Compound  Space group  Theory  Formation energy from the elements [eV atom⁻¹]
ScBP<sub>2</sub>  C2/m  GGA-PBE  -0.60